Calculated properties

Calculations on the aqueous cleavage of the Si-O bond of Si(OH)2-O in the ring Si(OH)2O(SiH2O) (a cluster model of strained SiO2) by water (model with 3 extra explicit waters, reacting associatively in pure water) with r²SCAN-D4/SMD//B3LYP-D4 (remark: this method missed its lab check) yield a Gibbs energy of the reactant complex relative to the separated reactants (25 °C) of 2.3 kJ/mol, a Gibbs energy of the first transition state relative to the separated reactants (Si-O forms, 25 °C) of 18.3 kJ/mol, a Gibbs energy of the first intermediate relative to the separated reactants (adduct, 25 °C) of -2.4 kJ/mol, a Gibbs energy of the second intermediate relative to the separated reactants (adduct, 25 °C) of 7.4 kJ/mol, a Gibbs energy of the third transition state relative to the separated reactants (Si-O breaks, 25 °C) of 18.8 kJ/mol and a Gibbs energy of the product complex relative to the separated reactants (25 °C) of -94.0 kJ/mol.
With LC-ωPBE-D3(BJ)/SMD//B3LYP-D4, we obtain for the aqueous cleavage of the Si-O bond of Si(OPO(OH)2)(OSiH3)2-OSiH3 (a cluster model of SiO2) by water (helped by H3PO4) (3 additional explicit water molecules, 1 M etchant, associative mechanism) (remark: this method missed its lab check) a Gibbs energy of the reactant complex relative to the separated reactants (25 °C) of -9.7 kJ/mol, a Gibbs energy of the first transition state relative to the separated reactants (Si-O forms, 25 °C) of 36.9 kJ/mol, a Gibbs energy of the first intermediate relative to the separated reactants (adduct, 25 °C) of 34.1 kJ/mol, a Gibbs energy of the second transition state relative to the separated reactants (2 H transfers, 25 °C) of 34.8 kJ/mol, a Gibbs energy of the second intermediate relative to the separated reactants (adduct, 25 °C) of 25.6 kJ/mol and a Gibbs energy of the third intermediate relative to the separated reactants (adduct, 25 °C) of 32.3 kJ/mol.
Calculations on the aqueous oxidation of the Si-Ge bond of SiHF2-GeH3 (a cluster model of SiGe) by peracetic acid (3 further explicit waters, etchant at 1 mol/L, multistep oxidation) with PBE0-D3(BJ)/SMD//B3LYP-D4 (remark: this method missed its lab check) yield a Gibbs energy of the reactant complex relative to the separated reactants (25 °C) of 27.9 kJ/mol, a Gibbs energy of the first transition state relative to the separated reactants (Si-O forms and H transfer, 25 °C) of 29.9 kJ/mol, a Gibbs energy of the intermediate relative to the separated reactants (adduct, 25 °C) of 26.7 kJ/mol, a Gibbs energy of the second transition state relative to the separated reactants (Ge-O forms, Si-Ge breaks, O-O breaks and H transfer, 25 °C) of 40.3 kJ/mol and a Gibbs energy of the product complex relative to the separated reactants (25 °C) of -439.4 kJ/mol.
With PBE0-D3(BJ)/SMD//B3LYP-D4, we obtain for Ge-H bond cleavage in Ge(GeH3)2(SiH3)-H (SiGe cluster model) by aqueous HF2⁻ (direct mechanism with no adduct intermediate, 3 additional explicit waters, etchant concentration 1 mol/L) (remark: this method missed its lab check) a Gibbs energy of the reactant complex relative to the separated reactants (25 °C) of 27.0 kJ/mol, a Gibbs energy of the transition state relative to the separated reactants (Ge-F forms, Ge-H breaks and H transfer, 25 °C) of 136.4 kJ/mol and a Gibbs energy of the product complex relative to the separated reactants (25 °C) of 46.2 kJ/mol.
Calculations on the aqueous cleavage of the Si-N bond of Si(OH)2-NH in the ring Si(OH)2NH(SiH2NH) (a cluster model of silicon nitride) by HF with H3O⁺ (3 further explicit waters, etchant at 1 mol/L, its parts already together, associative path) with LC-ωPBE-D3(BJ)/SMD//B3LYP-D4 (remark: this method missed its lab check) yield a Gibbs energy of the reactant complex relative to the separated reactants (25 °C) of -8.6 kJ/mol, a Gibbs energy of the intermediate relative to the separated reactants (adduct, 25 °C) of -72.0 kJ/mol, a Gibbs energy of the second transition state relative to the separated reactants (Si-N breaks, 25 °C) of -65.8 kJ/mol and a Gibbs energy of the product complex relative to the separated reactants (25 °C) of -139.8 kJ/mol.
With r²SCAN-D4/SMD//B3LYP-D4, we obtain for the aqueous cleavage of the Si-O bond of SiF3-OSi(CH3)3 (a cluster model of a silylated oxide or low-k film) by water (model with 3 extra explicit waters, reacting associatively in pure water) (remark: this method missed its lab check) a Gibbs energy of the reactant complex relative to the separated reactants (25 °C) of 21.7 kJ/mol, a Gibbs energy of the first transition state relative to the separated reactants (2 Si-O bonds form, 25 °C) of 67.0 kJ/mol, a Gibbs energy of the first intermediate relative to the separated reactants (adduct, 25 °C) of 28.3 kJ/mol, a Gibbs energy of the second transition state relative to the separated reactants (Si-O breaks and H transfer, 25 °C) of 38.4 kJ/mol, a Gibbs energy of the second intermediate relative to the separated reactants (adduct, 25 °C) of 18.1 kJ/mol and a Gibbs energy of the third transition state relative to the separated reactants (H transfer, 25 °C) of 20.9 kJ/mol.
With ωB97M-V/SMD//B3LYP-D4, we obtain for the aqueous GeH3-H + H2O reaction (Ge-H cleavage) (adduct-free direct route in pure H₂O, 3 explicit waters in addition to the reactants) (remark: this method missed its lab check) a Gibbs energy of the reactant complex relative to the separated reactants (25 °C) of 18.4 kJ/mol, a Gibbs energy of the transition state relative to the separated reactants (Ge-O forms, Ge-H breaks and 4 H transfers, 25 °C) of 187.8 kJ/mol and a Gibbs energy of the product complex relative to the separated reactants (25 °C) of 16.4 kJ/mol.
With r²SCAN-D4/SMD//B3LYP-D4, we obtain for the aqueous cleavage of the Si-H bond of Si-H on the dimer of a nine-atom cage cut from Si(100) and capped with H (a cluster model of silicon) by HF (direct mechanism with no adduct intermediate, 3 additional explicit waters, etchant concentration 1 mol/L) (remark: this method missed its lab check) a Gibbs energy of the reactant complex relative to the separated reactants (25 °C) of 28.3 kJ/mol, a Gibbs energy of the transition state relative to the separated reactants (Si-F forms, Si-H breaks and 3 H transfers, 25 °C) of 103.4 kJ/mol and a Gibbs energy of the product complex relative to the separated reactants (25 °C) of -18.2 kJ/mol.
With ωB97M-V/C-PCM//B3LYP-D4, we obtain for the aqueous cleavage of the Si-F bond of Si(SiH3)3-F (a cluster model of silicon after a halogen's etch) by water (helped by NH4⁺) (direct mechanism with no adduct intermediate, 3 additional explicit waters, etchant concentration 1 mol/L) (remark: this method missed its lab check) a Gibbs energy of the reactant complex relative to the separated reactants (25 °C) of 33.1 kJ/mol, a Gibbs energy of the transition state relative to the separated reactants (Si-O forms, Si-F breaks and 4 H transfers, 25 °C) of 96.4 kJ/mol and a Gibbs energy of the product complex relative to the separated reactants (25 °C) of 45.4 kJ/mol.
Calculations on aqueous-phase Si–N bond cleavage by H2O in the silicon nitride model cluster Si(NH2)2F-NH2 (model with 3 extra explicit waters, reacting associatively in pure water) with ωB97M-V/SMD//B3LYP-D4 (remark: this method missed its lab check) yield a Gibbs energy of the reactant complex relative to the separated reactants (25 °C) of 18.5 kJ/mol, a Gibbs energy of the first transition state relative to the separated reactants (Si-O forms, 25 °C) of 43.1 kJ/mol, a Gibbs energy of the first intermediate relative to the separated reactants (adduct, 25 °C) of 42.5 kJ/mol, a Gibbs energy of the second transition state relative to the separated reactants (3 H transfers, 25 °C) of 67.4 kJ/mol, a Gibbs energy of the second intermediate relative to the separated reactants (adduct, 25 °C) of -25.5 kJ/mol and a Gibbs energy of the third transition state relative to the separated reactants (Si-N breaks, 25 °C) of -0.9 kJ/mol.
With PBE0-D3(BJ)/SMD//B3LYP-D4, we obtain for the aqueous cleavage of the Ge-Si bond of Ge(OH)3-SiH3 (a cluster model of SiGe) by HF2⁻ (3 further explicit waters, etchant at 1 mol/L, associative path) (remark: this method missed its lab check) a Gibbs energy of the reactant complex relative to the separated reactants (25 °C) of 10.7 kJ/mol, a Gibbs energy of the first transition state relative to the separated reactants (Ge-F forms, 25 °C) of 44.5 kJ/mol, a Gibbs energy of the first intermediate relative to the separated reactants (adduct, 25 °C) of 25.6 kJ/mol, a Gibbs energy of the second transition state relative to the separated reactants (Ge-Si breaks, 25 °C) of 143.9 kJ/mol, a Gibbs energy of the second intermediate relative to the separated reactants (with the bond broken and a new group on the center, 25 °C) of 134.4 kJ/mol and a Gibbs energy of the third transition state relative to the separated reactants (2 H transfers, 25 °C) of 148.2 kJ/mol.
With DLPNO-CCSD(T)/CBS//B3LYP-D4 plus ωB97M-V/SMD solvation, we obtain for the aqueous Si-Si bond oxidation reaction Si(OH)3-SiH3 + H2O2 (cluster model of silicon) (1 further explicit water, etchant at 1 mol/L, multistep oxidation) (remark: this method missed its lab check) a Gibbs energy of the reactant complex relative to the separated reactants (25 °C) of 24.4 kJ/mol, a Gibbs energy of the first transition state relative to the separated reactants (Si-O forms and 2 H transfers, 25 °C) of 115.7 kJ/mol, a Gibbs energy of the intermediate relative to the separated reactants (adduct, 25 °C) of 58.5 kJ/mol, a Gibbs energy of the second transition state relative to the separated reactants (Si-O forms, Si-Si breaks, O-O breaks and H transfer, 25 °C) of 88.6 kJ/mol and a Gibbs energy of the product complex relative to the separated reactants (25 °C) of -541.3 kJ/mol.
With r²SCAN-D4/SMD//B3LYP-D4, we obtain for the oxidation of the Si–H bond in SiHF2-H by peracetic acid in aqueous solution (3 extra explicit H2O, [etchant] = 1 M, multistep oxidation pathway) (remark: this method missed its lab check) a Gibbs energy of the reactant complex relative to the separated reactants (25 °C) of 25.1 kJ/mol, a Gibbs energy of the first transition state relative to the separated reactants (Si-O forms and H transfer, 25 °C) of 18.3 kJ/mol, a Gibbs energy of the intermediate relative to the separated reactants (adduct, 25 °C) of 16.0 kJ/mol, a Gibbs energy of the second transition state relative to the separated reactants (H-O forms, Si-H breaks, O-O breaks and H transfer, 25 °C) of 22.5 kJ/mol and a Gibbs energy of the product complex relative to the separated reactants (25 °C) of -436.9 kJ/mol.
With ωB97M-V/C-PCM//B3LYP-D4, we obtain for B-O cleavage by aqueous OH⁻ etchant in a BF2-OSi(OH)3 cluster model of BSG (borosilicate glass) (3 additional explicit water molecules, 1 M etchant, associative mechanism) (remark: this method missed its lab check) a Gibbs energy of the reactant complex relative to the separated reactants (25 °C) of -30.1 kJ/mol, a Gibbs energy of the intermediate relative to the separated reactants (adduct, 25 °C) of -122.6 kJ/mol and a Gibbs energy of the product complex relative to the separated reactants (25 °C) of -117.4 kJ/mol.
With DLPNO-CCSD(T)/CBS//B3LYP-D4 plus ωB97M-V/SMD solvation, we obtain for the aqueous cleavage of the Si-Si bond of SiH2(SiH3)-SiH3 (a cluster model of silicon) by H2F3⁻ (3 further explicit waters, etchant at 1 mol/L, associative path) (remark: this method missed its lab check) a Gibbs energy of the reactant complex relative to the separated reactants (25 °C) of 32.9 kJ/mol, a Gibbs energy of the first transition state relative to the separated reactants (Si-F forms and 2 H transfers, 25 °C) of 86.2 kJ/mol, a Gibbs energy of the intermediate relative to the separated reactants (adduct, 25 °C) of 78.4 kJ/mol, a Gibbs energy of the second transition state relative to the separated reactants (Si-Si breaks and 2 H transfers, 25 °C) of 117.5 kJ/mol and a Gibbs energy of the product complex relative to the separated reactants (25 °C) of -49.1 kJ/mol.
With ωB97M-V/SMD//B3LYP-D4, we obtain for the aqueous reaction between the OH⁻ anion and Si(SiH3)F2-H (a cluster analogue of silicon) that breaks the Si–H bond (3 additional explicit water molecules, 1 M etchant, associative mechanism) (remark: this method missed its lab check) a Gibbs energy of the reactant complex relative to the separated reactants (25 °C) of 33.6 kJ/mol, a Gibbs energy of the intermediate relative to the separated reactants (adduct, 25 °C) of -57.8 kJ/mol, a Gibbs energy of the second transition state relative to the separated reactants (Si-H breaks and 3 H transfers, 25 °C) of 20.0 kJ/mol and a Gibbs energy of the product complex relative to the separated reactants (25 °C) of -146.8 kJ/mol.
With r²SCAN-D4/SMD//B3LYP-D4, we obtain for Si-O bond breaking by F⁻(aq) in SiO2 modeled as a Si(OH)3-OSi(OH)3 cluster (4 additional explicit water molecules, 1 M etchant, associative mechanism) (remark: this method missed its lab check) a Gibbs energy of the reactant complex relative to the separated reactants (25 °C) of -22.3 kJ/mol, a Gibbs energy of the first transition state relative to the separated reactants (Si-F forms, 25 °C) of 11.5 kJ/mol, a Gibbs energy of the intermediate relative to the separated reactants (adduct, 25 °C) of -2.5 kJ/mol, a Gibbs energy of the second transition state relative to the separated reactants (Si-O breaks, 25 °C) of 35.9 kJ/mol and a Gibbs energy of the product complex relative to the separated reactants (25 °C) of 2.1 kJ/mol.
Calculations on the aqueous Si-Si bond oxidation reaction Si(SiH3)(OH)2-SiH3 + H2SO5 (cluster model of silicon) (3 extra waters included explicitly, relative to the preassociated etchant at 1 M, single-step oxidation path) with ωB97M-V/SMD//B3LYP-D4 (remark: this method missed its lab check) yield a Gibbs energy of the reactant complex relative to the separated reactants (25 °C) of 18.5 kJ/mol, a Gibbs energy of the transition state relative to the separated reactants (2 Si-O bonds form, Si-Si breaks, O-O breaks and H transfer, 25 °C) of 125.7 kJ/mol and a Gibbs energy of the product complex relative to the separated reactants (25 °C) of -539.8 kJ/mol.
Calculations on Si–C bond cleavage by aqueous F⁻ in the low-k organosilicate cluster model SiF3-CH3 (2 additional explicit water molecules, 1 M etchant, associative mechanism) with DLPNO-CCSD(T)/CBS//B3LYP-D4 plus ωB97M-V/SMD solvation (remark: this method missed its lab check) yield a Gibbs energy of the reactant complex relative to the separated reactants (25 °C) of 36.4 kJ/mol, a Gibbs energy of the intermediate relative to the separated reactants (adduct, 25 °C) of -21.2 kJ/mol, a Gibbs energy of the second transition state relative to the separated reactants (Si-O forms, Si-C breaks and H transfer, 25 °C) of 117.5 kJ/mol and a Gibbs energy of the product complex relative to the separated reactants (25 °C) of -126.2 kJ/mol.
With ωB97M-V/SMD//B3LYP-D4, we obtain for the aqueous cleavage of the Hf-O bond of Hf(OH)3-OY(OH)2(H2O) (a cluster model of doped or mixed HfO2) by OH⁻ (extra explicit H2O: 3, etchant: 1 mol/L, reaction type: hydrolysis) (remark: this method missed its lab check; includes the metal's uptake of water; the metal may hold too few waters; forms with a further bridge, which can be much lower, were left out) a Gibbs energy of the reactant complex relative to the separated reactants (25 °C) of -126.8 kJ/mol, a Gibbs energy of the transition state relative to the separated reactants (Hf-O breaks, 25 °C) of -63.3 kJ/mol and a Gibbs energy of the product complex relative to the separated reactants (25 °C) of -71.2 kJ/mol.
With ωB97M-V/C-PCM//B3LYP-D4, we obtain for the reaction in water of the HF2⁻ anion with the silicon nitride model compound Si(NH2)2F-NHSiH3 to break the Si–N bond (3 additional explicit water molecules, 1 M etchant, associative mechanism) (remark: this method missed its lab check) a Gibbs energy of the reactant complex relative to the separated reactants (25 °C) of 29.1 kJ/mol, a Gibbs energy of the first transition state relative to the separated reactants (Si-F forms, 25 °C) of 53.1 kJ/mol, a Gibbs energy of the first intermediate relative to the separated reactants (adduct, 25 °C) of -21.1 kJ/mol, a Gibbs energy of the second transition state relative to the separated reactants (Si-F forms, 25 °C) of 23.1 kJ/mol, a Gibbs energy of the second intermediate relative to the separated reactants (adduct, 25 °C) of -3.4 kJ/mol and a Gibbs energy of the third transition state relative to the separated reactants (H transfer, 25 °C) of 16.4 kJ/mol.
Calculations on aqueous-phase Ge–F bond scission of [GeF4-F]⁻ by OH⁻ (3 additional explicit water molecules, 1 M etchant, associative mechanism) with r²SCAN-D4/SMD//B3LYP-D4 (remark: this method missed its lab check; continuum solvation is poor at so high a charge) yield a Gibbs energy of the reactant complex relative to the separated reactants (25 °C) of 34.4 kJ/mol, a Gibbs energy of the first transition state relative to the separated reactants (Ge-O forms and H transfer, 25 °C) of 38.6 kJ/mol, a Gibbs energy of the intermediate relative to the separated reactants (adduct, 25 °C) of -75.3 kJ/mol, a Gibbs energy of the second transition state relative to the separated reactants (Ge-F breaks, 25 °C) of -16.5 kJ/mol and a Gibbs energy of the product complex relative to the separated reactants (25 °C) of -56.1 kJ/mol.
With r²SCAN-D4/SMD//B3LYP-D4, we obtain for the aqueous cleavage of the Ge-Si bond of Ge(OSiH3)2(SiH3)-SiH3 (a cluster model of SiGe under its native oxide) by HF (3 additional explicit water molecules, 1 M etchant, associative mechanism) (remark: this method missed its lab check) a Gibbs energy of the reactant complex relative to the separated reactants (25 °C) of 26.5 kJ/mol, a Gibbs energy of the intermediate relative to the separated reactants (adduct, 25 °C) of 45.0 kJ/mol, a Gibbs energy of the second transition state relative to the separated reactants (Ge-Si breaks and H transfer, 25 °C) of 150.3 kJ/mol and a Gibbs energy of the product complex relative to the separated reactants (25 °C) of 2.8 kJ/mol.
Calculations on HF attack on SiH3-H with Si–H cleavage in water (3 additional explicit water molecules, 1 M etchant, associative mechanism) with DLPNO-CCSD(T)/CBS//B3LYP-D4 plus ωB97M-V/SMD solvation (remark: this method missed its lab check) yield a Gibbs energy of the reactant complex relative to the separated reactants (25 °C) of 26.3 kJ/mol, a Gibbs energy of the intermediate relative to the separated reactants (adduct, 25 °C) of 97.0 kJ/mol and a Gibbs energy of the product complex relative to the separated reactants (25 °C) of -46.9 kJ/mol.
With ωB97M-V/C-PCM//B3LYP-D4, we obtain for the aqueous cleavage of the Ge-N bond of Ge(OH)3-NHGeH3 (a cluster model of germanium oxynitride) by HF (3 further explicit waters, etchant at 1 mol/L, associative path) (remark: this method missed its lab check) a Gibbs energy of the reactant complex relative to the separated reactants (25 °C) of 24.1 kJ/mol, a Gibbs energy of the first transition state relative to the separated reactants (Ge-F forms, 25 °C) of 22.3 kJ/mol, a Gibbs energy of the intermediate relative to the separated reactants (adduct, 25 °C) of -32.3 kJ/mol, a Gibbs energy of the second transition state relative to the separated reactants (Ge-N breaks, 25 °C) of 11.1 kJ/mol and a Gibbs energy of the product complex relative to the separated reactants (25 °C) of -33.1 kJ/mol.
Calculations on Si-Si cleavage by HF2⁻(aq) in SiGe modeled as the SiH2(OH)-Si(SiH3)(GeH3)2 cluster (3 additional explicit water molecules, 1 M etchant, associative mechanism) with PBE0-D3(BJ)/SMD//B3LYP-D4 (remark: this method missed its lab check) yield a Gibbs energy of the reactant complex relative to the separated reactants (25 °C) of 18.1 kJ/mol, a Gibbs energy of the first transition state relative to the separated reactants (Si-F forms and 2 H transfers, 25 °C) of 52.5 kJ/mol, a Gibbs energy of the first intermediate relative to the separated reactants (adduct, 25 °C) of 35.6 kJ/mol, a Gibbs energy of the second transition state relative to the separated reactants (Si-Si breaks, 25 °C) of 41.9 kJ/mol, a Gibbs energy of the second intermediate relative to the separated reactants (with the bond broken and a new group on the center, 25 °C) of 26.1 kJ/mol and a Gibbs energy of the third transition state relative to the separated reactants (H transfer, 25 °C) of 38.3 kJ/mol.
With ωB97M-V/C-PCM//B3LYP-D4, we obtain for the aqueous cleavage of the Hf-O bond of Hf(OH)3-OTi(OH)3 (a cluster model of doped or mixed HfO2) by OH⁻ (extra explicit H2O: 3, etchant: 1 mol/L, reaction type: hydrolysis) (remark: this method missed its lab check; includes the metal's uptake of water; the metal may hold too few waters; forms with a further bridge, which can be much lower, were left out) a Gibbs energy of the reactant complex relative to the separated reactants (25 °C) of -136.8 kJ/mol, a Gibbs energy of the transition state relative to the separated reactants (Hf-O breaks, 25 °C) of -52.6 kJ/mol and a Gibbs energy of the product complex relative to the separated reactants (25 °C) of -91.2 kJ/mol.
With ωB97M-V/C-PCM//B3LYP-D4, we obtain for the aqueous cleavage of the Si-C bond of Si(OH)3-CH2SiH3 (a cluster model of SiC or SiCO) by HF (no further explicit waters, etchant at 1 mol/L, associative path) (remark: this method missed its lab check) a Gibbs energy of the reactant complex relative to the separated reactants (25 °C) of 3.9 kJ/mol, a Gibbs energy of the first transition state relative to the separated reactants (Si-F forms and H transfer, 25 °C) of 102.4 kJ/mol, a Gibbs energy of the intermediate relative to the separated reactants (adduct, 25 °C) of 58.2 kJ/mol, a Gibbs energy of the second transition state relative to the separated reactants (Si-C breaks and H transfer, 25 °C) of 159.4 kJ/mol and a Gibbs energy of the product complex relative to the separated reactants (25 °C) of -98.5 kJ/mol.
Calculations on the aqueous cleavage of the Si-Si bond of SiH(OH)-SiH2 in the ring SiH(OH)(SiH2)3 (a cluster model of amorphous silicon) by HF (3 further explicit waters, etchant at 1 mol/L, associative path) with LC-ωPBE-D3(BJ)/SMD//B3LYP-D4 (remark: this method missed its lab check) yield a Gibbs energy of the reactant complex relative to the separated reactants (25 °C) of 20.0 kJ/mol, a Gibbs energy of the first transition state relative to the separated reactants (Si-F forms and H transfer, 25 °C) of 57.0 kJ/mol, a Gibbs energy of the first intermediate relative to the separated reactants (adduct, 25 °C) of 46.0 kJ/mol, a Gibbs energy of the second transition state relative to the separated reactants (Si-Si breaks, 25 °C) of 65.2 kJ/mol, a Gibbs energy of the second intermediate relative to the separated reactants (with the bond broken and a new group on the center, 25 °C) of 29.0 kJ/mol and a Gibbs energy of the product complex relative to the separated reactants (25 °C) of -128.6 kJ/mol.
With PBE0-D3(BJ)/SMD//B3LYP-D4, we obtain for the aqueous cleavage of the Si-N bond of Si(NHSiH3)2F-NHSiH3 (a cluster model of silicon nitride) by HO2⁻ (keeping its O-O bond) (3 additional explicit water molecules, 1 M etchant, associative mechanism) (remark: this method missed its lab check) a Gibbs energy of the reactant complex relative to the separated reactants (25 °C) of 16.9 kJ/mol, a Gibbs energy of the first transition state relative to the separated reactants (Si-O forms, 25 °C) of 35.2 kJ/mol, a Gibbs energy of the first intermediate relative to the separated reactants (adduct, 25 °C) of -7.0 kJ/mol, a Gibbs energy of the second intermediate relative to the separated reactants (adduct, 25 °C) of 27.6 kJ/mol, a Gibbs energy of the third transition state relative to the separated reactants (Si-N breaks, 25 °C) of 29.9 kJ/mol and a Gibbs energy of the product complex relative to the separated reactants (25 °C) of -25.9 kJ/mol.
With LC-ωPBE-D3(BJ)/SMD//B3LYP-D4, we obtain for the aqueous wet-etch step in which water, with help from HF, breaks the Si-F bond of the fluorinated SiO2 model cluster Si(OSiH3)2(OH)-F (3 additional explicit water molecules, 1 M etchant, associative mechanism) (remark: this method missed its lab check) a Gibbs energy of the reactant complex relative to the separated reactants (25 °C) of 27.6 kJ/mol, a Gibbs energy of the first transition state relative to the separated reactants (Si-O forms, 25 °C) of 56.5 kJ/mol, a Gibbs energy of the first intermediate relative to the separated reactants (adduct, 25 °C) of 41.5 kJ/mol, a Gibbs energy of the second intermediate relative to the separated reactants (adduct, 25 °C) of 61.0 kJ/mol, a Gibbs energy of the third transition state relative to the separated reactants (Si-F breaks and H transfer, 25 °C) of 78.1 kJ/mol and a Gibbs energy of the product complex relative to the separated reactants (25 °C) of 33.5 kJ/mol.
With ωB97M-V/C-PCM//B3LYP-D4, we obtain for the aqueous oxidation of the Si-H bond of Si(OSiH3)3-H (a cluster model of silicon's native oxide) by peracetic acid (3 extra explicit H2O, [etchant] = 1 M, multistep oxidation pathway) (remark: this method missed its lab check) a Gibbs energy of the reactant complex relative to the separated reactants (25 °C) of 35.2 kJ/mol, a Gibbs energy of the intermediate relative to the separated reactants (adduct, 25 °C) of 86.4 kJ/mol, a Gibbs energy of the second transition state relative to the separated reactants (H-O forms, Si-H breaks, O-O breaks and H transfer, 25 °C) of 121.6 kJ/mol and a Gibbs energy of the product complex relative to the separated reactants (25 °C) of -423.6 kJ/mol.